Calculated properties

otherwise H-covered Si(001)-2×1, band of the symmetric Ge-H stretch of GeH3 bonded to Ge (one mode per cell) at the reacting site after the step Ge2H6(g) → Ge2H5* + H* (at the two atoms of one dimer (bare Si and bare Si)), 2.4 nm² cell | DFT-PBEsol (remark: not checked against measurements; the product may have lower forms; rough, from few k-points) | integrated IR absorption intensity per cell, summed over both in-plane polarisations: 25 km/mol
a-SiO₂ surface at a coverage of 4.1 OH/nm², band of the C-C stretch of CH3 bonded to C (mixed with the N-C stretch of CH2 bonded to C and N; the lower in wavenumber of 2 such; one mode per cell) at the reacting site after the step O-H* + (O)2Hf(NEtMe)2* → (O)3Hf(NEtMe)* + HNEtMe (earlier: Hf(NEtMe)4 binds at O-H and loses NEtMe as HNEtMe, then the grafted group loses NEtMe as HNEtMe to another O-H), cell covering 1.5 square nanometres | DFT-PBEsol (remark: not checked against measurements; one small patch, and a learned potential made the glass; the product may have lower forms; rough, from few k-points) | integrated IR absorption intensity per cell, summed over both in-plane polarisations: 0.7 km/mol
clean Ru(0001) surface, band of the torsion of CH3 bonded to three Ru (mixed with the rock of CH3 bonded to three Ru; 3 modes per cell) at the reacting site after the step AlMe2* → AlMe* + Me* (earlier: AlMe3 monomer dissociates at its bond to Me), cell covering 1.0 square nanometres | rev-vdW-DF2 (remark: not checked against measurements; one Me had left the Al atom beforehand, which the equation doesn't show; the product may have lower forms) | IR intensity per cell from the dynamic dipole normal to the surface: 0.0 km/mol
amorphous InGaZnO4 with 6.9 OH per nm², band of the W-O stretch of OH bonded to Ga and W (mixed with the bend of OH bonded to Ga and In; one mode per cell) at the reacting site before the step O-H* + O-WF5* → (O)2WF4* + HF (earlier: WF6 binds at O-H and loses F as HF), 1.2 nm² cell | r2SCAN+rVV10 (remark: not checked against measurements; one small patch, and a learned potential made the glass) | IR intensity per cell from the dynamic dipole normal to the surface: 6.1 km/mol
bare Ir(111), band of the up-and-down vibration of H bonded to three Ir (mixed with the in-plane vibration of H bonded to three Ir; one mode per cell) at the reacting site before the step SiH3* → SiH2* + H* (earlier: SiH4 dissociates at its bond to H), 1.0 nm² cell | rev-vdW-DF2 (remark: not checked against measurements; one H had left the Si atom beforehand, which the equation doesn't show) | IR intensity per cell from the dynamic dipole normal to the surface: 0.5 km/mol
β-Si3N4(0001) with 6.0 NH2 and 6.0 NH per nm², band of the symmetric N-H stretch of NH2 bonded to Si (one mode per cell) at the reacting site before the step N-HfCl3* + N2H4 → N-HfCl2(NHNH2)* + HCl (earlier: HfCl4 binds at N-H and loses Cl as HCl), 1.5 nm² cell | DFT-PBEsol (remark: not checked against measurements) | IR intensity per cell from the dynamic dipole normal to the surface: 4.4 km/mol
clean Cu(100) surface, band of the rock of CH3 bonded to N (mixed with the antisymmetric N-C stretch of CH3 bonded to N; the 4th highest in wavenumber of 4 such; one mode per cell) at the reacting site after the step SiMe3(NMe2) → SiMe3* + NMe2*, cell covering 1.0 square nanometres | r2SCAN+rVV10 (remark: not checked against measurements; the product may have lower forms) | IR intensity per cell from the dynamic dipole normal to the surface: 0.0 km/mol
hydroxylated (0001) surface of α-Al₂O₃ at a bridging OH coverage of 15.3 nm⁻², band of the Al-O stretch of OH bonded to two Al (one mode per cell) at the reacting site after the step O-H* + SiMe2(NMe2)2 → O-SiMe2(NMe2)* + HNMe2, cell covering 1.4 square nanometres | rev-vdW-DF2 (remark: not checked against measurements; the product may have lower forms; less sure, as it couples to atoms that were held) | IR intensity per cell from the dynamic dipole normal to the surface: 24 km/mol
clean Mo(110) surface, band of the symmetric C-H stretch of CH3 bonded to Si (one mode per cell) at the reacting site before the step F* + SiMe3* → SiMe3F (earlier: SiMe3F dissociates at its bond to F), cell covering 1.1 square nanometres | rev-vdW-DF2 (remark: not checked against measurements) | IR intensity per cell from the dynamic dipole normal to the surface: 9.8 km/mol
hydroxylated (0001) face of wurtzite-phase ZnO with bridging OH at an areal density of 5.6 nm⁻², band of the bend of OH bonded to Hf and Zn (the lower in wavenumber of 2 such; one mode per cell) at the reacting site after the step O-H* + HfCl4 → O-HfCl3* + HCl, cell covering 1.1 square nanometres | rev-vdW-DF2 (remark: not checked against measurements; the slab has an unscreened polarization field; the product may have lower forms) | IR intensity per cell from the dynamic dipole normal to the surface: 0.8 km/mol
clean Rh(111) surface, band of the rock of CH3 bonded to Si (the higher in wavenumber of 2 such; 3 modes per cell) at the reacting site after the step SiMe3(NMe2) → SiMe3* + NMe2*, cell covering 1.0 square nanometres | rev-vdW-DF2 (remark: not checked against measurements; the product may have lower forms) | IR intensity per cell from the dynamic dipole normal to the surface: 46 km/mol
amorphous HfO2 with 6.7 OH per nm², band of the bend of OH bonded to two Hf (the 4th highest in wavenumber of 4 such; one mode per cell) at the reacting site after the step O-H* + MoO2Cl2 → O-MoO2Cl* + HCl, 1.2 nm² cell | DFT-PBEsol (remark: not checked against measurements; one small patch, and a learned potential made the glass; the product may have lower forms) | IR intensity per cell from the dynamic dipole normal to the surface: 4.8 km/mol
fully passivated Ge(100)-2×1 with one SH on each dimer atom along one side of the row and one H on each along the other, band of the Ge-H stretch of GeH bonded to three Ge (one mode per cell) at the reacting site after the step S-H* + MoO2Cl2 → S-MoO2Cl* + HCl, cell covering 1.3 square nanometres | r2SCAN+rVV10 (remark: not checked against measurements; the product may have lower forms) | IR intensity per cell from the dynamic dipole normal to the surface: 9.1 km/mol
GaAs(110) (bare), band of the symmetric Si-C stretch of CH3 bonded to Si (one mode per cell) at the reacting site after the step SiMe3(NMe2) → SiMe3* + NMe2*, cell covering 1.4 square nanometres | rev-vdW-DF2 (remark: not checked against measurements; the product may have lower forms) | IR intensity per cell from the dynamic dipole normal to the surface: 4.0 km/mol